Simulation summary

- amorphous SiO$_2$ with 4.1 OH/nm², tricarbonyl(trimethylenemethane)ruthenium adsorbed on a full inhibitor layer of (3-aminopropyl)triethoxysilane (bound by APTES + H* → SiC7H18NO2* + C2H6O; 1.4 per nm²), 1.45 nm² surface unit cell: transition-state theory on ωB97M-V//r2SCAN+rVV10 (remark: not checked against measurements; one patch of a glass that a learned potential made; the slab has a lower form; with estimated vibrations) Arrhenius activation energy of molecular desorption (250 °C) 0.55 eV, log10 of the rate constant of molecular desorption in s⁻¹ (150 °C) 10.9, log10 of the rate constant of molecular desorption in s⁻¹ (250 °C) 12.2, log10 of the rate constant of molecular desorption in s⁻¹ (350 °C) 13.1